{"formula": "β-Si3N4 (0001) facet functionalized with NH2 at 6.0/nm² and NH at 6.0/nm²", "case": "N atom (in C6H19HfN4; bonded to H, N and Hf; accepting an H bond from N) of the adsorbed product of the step N-Hf(NEtMe)3* + N2H4 → N-Hf(NEtMe)2(NHNH2)* + HNEtMe (earlier: Hf(NEtMe)4 binds at N-H and loses NEtMe as HNEtMe), θ = 0.67 nm⁻²", "xc": "r2SCAN on r2SCAN+rVV10 geometries", "remark": "the product may have lower forms", "Bader charge of N (ground state) [e]": -0.97, "Bader charge of N (with the core hole, counting its charge) [e]": -0.90, "adsorbate's gain of Bader electrons with the core hole (which overstates the charge transfer)": 0.18}
{"formula": "OH-terminated amorphous SiO2 (4.1 OH nm⁻²)", "case": "N atom (in a molecule with no bond to the surface; bonded to 2 C and Ta; one of 4 alike) of intact adsorbed Ta(NMe2)5, θ = 0.69 nm⁻²", "xc": "r2SCAN on r2SCAN+rVV10 geometries", "remark": "one small patch, and a learned potential made the glass; the surface is metastable, as it has a lower form; at best metastable, as a reacted form is lower", "Bader charge of N (ground state) [e]": -1.24, "Bader charge of N (with the core hole, counting its charge) [e]": -1.18, "adsorbate's gain of Bader electrons with the core hole (which overstates the charge transfer)": 0.05, "range of the initial-state N 1s shifts over the like atoms (highest less lowest) [eV]": 0.11}